Simulation summary

Q: What does HSE06 on r²SCAN geometries give for an O atom (bonded to 2 In and 1 Ga; to 3 In and 1 Ga without the defect; 2.97 Å from the defect) at interstitial H (charge -1; as H on metal; nearest metals In at 1.8 Å, In at 2.0 Å, Ga at 3.3 Å, Ga at 3.4 Å and Ga at 3.5 Å) in amorphous InGaO_x (In/Ga = 3/1) (remark: such values missed their lab check; a learned potential made the glass; usually not the lowest form at this charge; includes a lasting rearrangement of the glass; the sign means little, as η is near 1)?
A: The ¹⁷O NMR quadrupolar coupling parameter C_Q is 4.19 MHz.

Q: What does r2SCAN give for an O atom (bonded to 1 In and 2 Ga; 2.62 Å from the defect) at an O vacancy (charge 0; the missing O was bonded to 1 In, 2 Ga and 1 Zn; nearest metals Zn at 1.5 Å, Ga at 1.7 Å, Ga at 2.3 Å, In at 2.4 Å and Ga at 3.7 Å) in amorphous InGaZnO4 of low density (5.53 g/cm³) (remark: such values missed their lab check; a learned potential made the glass)?
A: The ¹⁷O NMR quadrupolar coupling parameter C_Q is 6.10 MHz and the electric-field-gradient (EFG) asymmetry η is 0.53.